Simulation summary

Formula, Symmetry, Case, Theory, Remark, Binding energy of one added Cl atom [eV]
InTi2N, P63/mmc, point defect Cl_i, r²SCAN, with the framework broken, -3.17